Computed values

## Au₄Zn (No. 12), (111̄) surface plane
r2SCAN results
surface energy: 0.90 J/m²

## CoNi₂B₃ (No. 63), (111) surface plane
r2SCAN results
surface energy: 1.87 J/m²

## Pb₅La₂S₈ (No. 12), (010) surface plane
r2SCAN+rVV10 results
surface energy: 0.48 J/m²

## CuScS2 (C2/m), (101) surface
r2SCAN results
surface energy: 0.38 J/m²

## Al₃IrTe₆ (No. 163), (303̄1) surface plane
r2SCAN+rVV10 results
surface energy: 0.39 J/m²

## ReIrSi₂ (No. 4), (101) surface plane
r2SCAN results
surface energy: 2.05 J/m²

## Sc₂Ti₃Ge₃ (No. 193), (101̄2) surface plane
r2SCAN results
surface energy: 1.25 J/m²

## YReB₄ (No. 55), (211) surface plane
r2SCAN results
surface energy: 2.31 J/m²

## ScNbN (No. 129), (110) surface plane
r2SCAN results
surface energy: 1.55 J/m²

## Hf₂RhPdSnAs (No. 160), (011̄2) surface plane
r2SCAN results
remark: may be polar
surface energy: 1.82 J/m²

## Ta₂RuOs (No. 225), (111) surface plane
r2SCAN+rVV10 results
surface energy: 2.86 J/m²

## MoTc₂B (No. 63), (021) surface plane
r2SCAN results
surface energy: 3.35 J/m²

## Dy15AsO24 (P1), (111) surface
r2SCAN results
surface energy: 1.08 J/m²

## Y₄RhSe₃ (No. 65), (010) surface plane
r2SCAN results
surface energy: 0.69 J/m²

## ordered CdTe₀.₇₅Se₀.₂₅ (No. 31), (110) surface plane
r2SCAN results
surface energy: 0.25 J/m²

## Hf₁₂O₂₃ (No. 1), (22̄1) surface plane
r2SCAN results
remark: may be polar
surface energy: 1.39 J/m²

## Sc₄O₅ (No. 87), (100) surface plane
r2SCAN results
surface energy: 1.35 J/m²

## Cu₃Sn (No. 63), (130) surface plane
r2SCAN results
surface energy: 1.02 J/m²

## TlAgMgHgS₄ (No. 82), (102) surface plane
r2SCAN results
surface energy: 0.42 J/m²

## (C16H17ONSe)(C16H17O2N) (P1), (01-1) surface
r2SCAN+D4 results
surface energy: 0.09 J/m²

## Co₂TaAl (No. 123), (100) surface plane
r2SCAN results
surface energy: 2.38 J/m²

## LuRhO3 (Pnma), (121) surface
r2SCAN results
surface energy: 1.82 J/m²

## BeZn₂Si₃As₆ (No. 5), (212̄) surface plane
r2SCAN results
surface energy: 0.88 J/m²

## Ta3In2C2 (P-3m1), (0001) surface
r2SCAN results
surface energy: 1.10 J/m²

## V5B12 (P6/mmm), (0001) surface
r2SCAN results
surface energy: 1.44 J/m²

## GaAsO₄ (No. 113), (100) surface plane
r2SCAN results
surface energy: 0.88 J/m²

## Ta₄Fe₂Al (No. 191), (112̄2) surface plane
r2SCAN results
surface energy: 2.66 J/m²

## Ag₈PbMg₁₆HgGa₆S₃₂ (No. 111), (110) surface plane
r2SCAN results
surface energy: 0.58 J/m²

## AlHfTaN₄ (No. 91), (111) surface plane
r2SCAN results
surface energy: 1.87 J/m²

## BaHgTe₂ (No. 29), (010) surface plane
r2SCAN+rVV10 results
surface energy: 0.37 J/m²

## V₃O₇ (No. 129), (110) surface plane
r2SCAN results
surface energy: 0.40 J/m²

## α-Ti (No. 194), (101̄0) surface plane
r2SCAN results
surface energy: 2.24 J/m²
measured: Ti (P63/mmc): mean surface energy = 1.7 J/m²